{"compound": "Pr2MgPd2", "space_group": "P4/mbm", "method": "r2SCAN meta-GGA", "ΔHf [eV atom⁻¹]": -0.71}
{"compound": "trigonal GaGeO₃", "space_group": "#162", "method": "derived from a search for surface states (r²SCAN)", "remark": "may differ on a face or cut of like energy", "fraction of the bulk semilocal band gap retained at the surface [%]": 93}
{"compound": "tetragonal Ge₂Os₂Th", "space_group": "#139", "method": "r2SCAN meta-GGA", "crystallographic density Dx [g/cm³]": 13.67, "energy above the convex hull of competing phases [meV/atom]": 12, "cohesive energy (E_coh) [eV atom⁻¹]": 6.44, "D(EF) [per eV per atom]": 0.49}
{"compound": "SnVO4", "space_group": "Cmmm", "method": "r²SCAN+U", "bulk elastic modulus [GPa]": 234}
{"compound": "tetragonal Ag₂GeHgTe₄", "space_group": "#82", "system": "temperature: 300", "method": "Boltzmann equation in PET-MAD, on a structure that the potential relaxed and DFT didn't", "average phonon linewidth as a percentage of frequency at 300 K from a BTE calculation with a machine learning potential (MLP) [%]": 8.24}
{"compound": "triclinic Ag₂HgS₃SeSn(101) slab", "space_group": "#1", "method": "r²SCAN+rVV10", "γ_surf [J m⁻²]": 0.44}
{"compound": "hexagonal AuO₂Sc", "space_group": "#194", "method": "r2SCAN meta-GGA", "V/N [Å3/atom]": 13.8}
{"compound": "orthorhombic B₂LuRu(210) slab", "space_group": "#62", "method": "r2SCAN meta-GGA", "γ_surf [J m⁻²]": 2.32}